First-principles data

C4H12Br4FeP (F-43m, No. 216), +2% biaxial (001) strain at constant perpendicular cell length; rVV10; magnetization M: 0.23 μB/atom
Ru2IrCo3Ni2 (Pmmm), +1.5% biaxial strain in the (001) plane; DFT-LDA; magnetization M: 0.63 μB/atom
Cu8PtCo2 (C2/m, No. 12); TM (remark: doubtful: it includes the strain energy of another functional's geometry); formation energy per atom: 0.05 eV/atom
SnGe3Se3Te (Amm2, No. 38), +2% biaxial (100) strain at constant perpendicular cell length; HSE06 hybrid DFT; energy at which optical absorption first reaches 10 per micrometre: 1.240 eV; reflectance (589 nm): 61.48 %; refractive index at a wavelength of 589 nm: 5.419; k (589 nm): 3.882; refractive index at a wavelength of 193 nm: 1.251; k (193 nm): 1.960
Hg2SnPb2Te5 (R3m, No. 160); SevenNet-l3i5 (machine-learned potential); lowest Γ-point phonon frequency excluding acoustic modes (imaginary reported as negative): -42.67 1/cm
FeCuGa2 (P4/mmm), +2.4% uniaxial strain along [001]; r2SCAN meta-GGA (remark: doubtful: it relaxed to a cell whose proportions differ from the given one's by over 8%); magnetization M: 0.62 μB/atom
V2MgO4 (Fd-3m, No. 227), using the MgCo2O4 cell parameters; DFT (PBEsol); average nearest-neighbor distance: 1.886 Å; mean V-site bond distance (CN = 6): 1.955 Å
Y2AuZn (Fm-3m); DFT (PBEsol); C44: 41.42 GPa; VRH Poisson's ratio: 0.318; longitudinal sound speed in the polycrystalline material: 3.930 km/s; polycrystalline transverse sound velocity: 2.030 km/s; θD from the mean sound velocity: 240.9 K
Rh2Sr2GeSi (P4mm, No. 99), -3% equibiaxial strain in (001); DFT-LDA (remark: doubtful: it relaxed to a cell whose proportions differ from the given one's by over 8%); volume per atom: 22.2 Å³ per atom
YSeCl (Pmmn, No. 59); HSE06+D3; energy at which optical absorption first reaches 10 per micrometre: 4.003 eV; reflectance (589 nm): 14.10 %; refractive index at a wavelength of 589 nm: 2.203; k (589 nm): 0.000; refractive index at a wavelength of 193 nm: 2.193; k (193 nm): 0.965
PtSnS2Te2 (P2/m, No. 10); DFT-LDA; volume per atom: 23.6 Å³ per atom
Cd4Sb2S (I4/mmm, No. 139); HSEsol+SOC; DOS near EF (about ±0.2 eV): 0.271 states/eV per atom